First-principles data

Compound	Space group	Theory	Remark	Energy relative to the composition-weighted average of NbB2 and WB2 in their P6/mmm forms [meV atom⁻¹]
rhombohedral NbW2B6	R-3m	PET-MAD-S 1.6 (machine-learned potential)	doubtful: the cell and its end members may not have kept one structure	-15.72
Nb2WB6	R-3m	DFT-LDA	doubtful: it includes the strain energy of another functional's geometry	-3.054